trigonal SnGaSbO6 (P-31c, no. 163)
functional: r2SCAN
electron mass (in the ab plane): 0.22 m_e
electron mass (along c): 0.23 m_e